SnHgS [P21/m, No. 11], (010)-oriented surface, slab thickness = 11.9 Å
functional: PBEsol+D3(BJ)
CBM depth below vacuum: 4.2 eV

CdGeN2 (cadmium germanium nitride), (010)-oriented film, about 14 Å thick, orientation given in the ordered crystal's axes, with mercury in place of the outermost cadmium
functional: HSE06
CBM depth below vacuum: 4.4 eV

In2Te3 [C2/m], sheet, 2 layers
functional: r2SCAN+D3(BJ)
CBM depth below vacuum: 4.1 eV

geikielite (magnesium titanate) [R-3, No. 148], (10-11)-oriented surface, slab thickness = 8.3 Å
functional: r2SCAN+D3(BJ)
CBM depth below vacuum: 2.7 eV

Ra2TeF2 [I4/mmm, No. 139], (101)-oriented surface, slab thickness = 8.5 Å
functional: HSEsol
CBM depth below vacuum: 0.9 eV

CdI2 (cadmium iodide) [P-3m1, No. 164], free-standing 2D crystal, number of layers: 2
functional: HISS+SOC
CBM depth below vacuum: 3.6 eV

ZrGe2O6, (10-11)-oriented film, ca. 12 Å thick, in the ordered crystal's own setting
functional: r2SCAN
CBM depth below vacuum: 3.6 eV

Ag4SiSe4 [Cm, No. 8], (010)-oriented surface, slab thickness = 13.2 Å
functional: HSE06
CBM depth below vacuum: 5.5 eV